Calculated properties

crystal	system	method	remark	lattice constant a [angstrom]	b lattice parameter [angstrom]	unit-cell dimension c [angstrom]	unit-cell volume per formula unit (V/Z) [Å^3]	average cation–anion–cation bond angle between linked octahedra [deg]
perovskite superlattice with SrTiO3 and LaAlO3 layered parallel to the (111) plane	2 and 2 cation planes in turn, stress-free, space group R3, pseudocubic axes a ≤ b ≤ c	r²SCAN+rVV10	not checked against measurements; functionals give different space groups	3.839	3.839	3.839	56.59	170.5